Computed values

compound & space group & case & method & remark & result \\
\hline
wurtz-kesterite Ag$_2$ZnSiS$_4$ & - & mercury-on-zinc substitution, 1 in every 4 substituted & PBEsol+D3(BJ) & doubtful: it includes the strain energy of another functional's geometry & substitution energy 1.03 eV \\
HfSnS3Te & Cm & neutral Sn-on-S antisite (site 2 of 6), 24-atom cell, from the pure elements & vdW-DF-C09 & doubtful: it includes the strain energy of another functional's geometry & formation energy 1.32 eV \\
KPbF$_2$Br & #63 & (110) face, thickness t = 10.8 Å & revTPSS & - & electron affinity 1.30 eV \\
Sc$_6$Ga$_2$O & #225 & - & DFT-LDA & - & formation energy -1.13 eV/atom \\